First-principles data

r²SCAN predicts that H_i–N_O in monoclinic HfO2 (charge state 0, at the O site coordinated by 3 Hf at 2.04–2.14 Å) has a q_Bader(O) for one atom 3.0 Å from the defect center of -1.36 e, a 2-atom average of the Hf net atomic charge (Bader) at 3.2 Å from the defect center of 2.65 e, a q_Bader(O) for one atom 3.2 Å from the defect center of -1.29 e, a q_Bader(O) for one atom 3.3 Å from the defect center of -1.29 e and a q_Bader(O) for one atom 3.5 Å from the defect center of -1.35 e.
r²SCAN on r²SCAN+rVV10 geometries predicts that an O atom (bonded to C and Al) of intact adsorbed Al(OMe)3 on α-cristobalite SiO2(101) with 4.9 single silanols per nm² (coverage 0.61 per nm²) has an initial-state Bader charge of O (no core hole) of -1.39 e, a final-state Bader charge of O, including the core-hole charge of -0.75 e and an adsorbate Bader electron gain in the core-hole state (overstates charge transfer) of 0.07.
r²SCAN on r²SCAN+rVV10 geometries gives an O atom (in C3H5O2; bonded to C; accepting an H bond from O) of reacted EtCOOH (split into C3H5O2 (on Al) and H (on O)) on clean α-Al2O3(0001) (adsorption density 0.73 nm⁻²) (remark: other products may be lower) an initial-state Bader charge of O (no core hole) of -1.23 e, a final-state Bader charge of O, including the core-hole charge of -0.71 e and an adsorbate Bader electron gain in the core-hole state (overstates charge transfer) of 0.12.